Calculated properties

Formula	System	Method	Remark	Initial-state Ga 1s binding-energy shift (relative to its element's mean in the defect-free film) [eV]	Initial-state Ga 1s binding-energy shift (relative to the same atom without the defect) [eV]
amorphous InGaZnO4 (cooled at 3 K/ps)	Ga atom (bonded to 4 O; 2.10 Å from the defect) at an O vacancy holding one H (charge +1; as H on metal; the missing O was bonded to 1 In, 1 Ga and 1 Zn; nearest metals In at 1.7 Å, Ga at 2.1 Å, Zn at 2.2 Å, Zn at 2.8 Å and Ga at 3.0 Å)	r2SCAN meta-GGA	not checked against measurements; a learned potential made the glass; without the cell's charged background, about 0.2 eV higher per unit of positive charge; with the core hole its sign may differ	0.00	-0.20